PdNiGeSi (space group Pm), +4.5% biaxial strain in the (001) plane, other dimensions held; DFT (PBE); density of states within about 0.2 eV of the Fermi energy: 0.314 states/eV per atom; total energy per atom referenced to zero strain: 48.77 meV per atom; average in-plane stress (tensile positive): 10.78 GPa